Simulation summary

Calculations on a Zn atom (bonded to 5 O at 1.97 to 2.27 Å) in amorphous InGaZnO4 of low density (5.24 g/cm³) (defect-free, quenched sample 2) with r2SCAN with semicore states (remark: such values missed their lab check; a learned potential made the glass) yield a ⁶⁷Zn NMR quadrupolar coupling parameter C_Q of 35.8 MHz.